r2SCAN predicts that Al1 Cu8 Gd1 Mg3 Se12 Si3 Te4 (Pm, No. 6) has a calculated electronic band gap of 1.10 eV.

HSE06 gives GaV4Te4Se4 (F-43m) a calculated electronic band gap of 0.73 eV.

r2SCAN predicts that Al1 Ir2 Mg2 (I4/mmm, No. 139) has a calculated electronic band gap of 0.00 eV.

HSE06 gives Ca2 Cl6 Ru1 (C2/m, No. 12) a calculated electronic band gap of 3.46 eV.

HSE06 gives chalcopyrite MgSnP$_{2}$ a calculated electronic band gap of 2.10 eV.

HSE06+D3 predicts that Pb4O3Br2 (Ccce) has a calculated electronic band gap of 2.24 eV.

r2SCAN gives Ho1 P2 Rh2 (I4/mmm, No. 139) (remark: 4f levels left out) a calculated electronic band gap of 0.00 eV.

HSE06 gives B1 BaS a calculated electronic band gap of 3.14 eV. When it is measured, the band gap is 3.81 eV (NaCl structure, 2 K, indirect, X-Gamma).